First-principles data

- BSe [R3m, no. 160]: rVV10 m$_e$* 0.36 m₀
- Al$_2$S$_2$Te [I4$_1$md, no. 109]: WC m$_e$* 0.51 m₀
- ZrTiPt$_2$Si$_2$ [R3m, no. 160]: r²SCAN m$_e$* 0.48 m₀
- Cd$_8$Zr$_3$TiO$_{16}$ [P2, no. 3]: r²SCAN m$_e$* 0.37 m₀
- Zn$_3$Sn$_5$O$_8$ [P4mm, no. 99]: HSE06 m$_e$* 0.76 m₀
- Rb$_2$ZnAsH [P2$_1$/m, no. 11]: r²SCAN m$_e$* 0.40 m₀
- ZnGeO$_3$ [Ibam, no. 72]: r²SCAN m$_e$* 0.33 m₀
- Ba$_6$Mg$_6$As$_5$PH$_6$ [P31m, no. 157]: r²SCAN m$_e$* 0.39 m₀